Ta monomer on Cu(100) / transition-state theory on PBEsol with r2SCAN+rVV10's prefactor (remark: the same calculation in r2SCAN+rVV10 missed its lab check on barriers; functionals disagree on its spin; the prefactor is assumed, and may be tenfold off) / rate per path of exchange with a surface atom (25 °C): 600 s⁻¹ / rate per path of exchange with a surface atom (100 °C): 51000 s⁻¹ / rate per path of exchange with a surface atom (250 °C): 8.1e+06 s⁻¹ / rate per path of exchange with a surface atom (400 °C): 1.3e+08 s⁻¹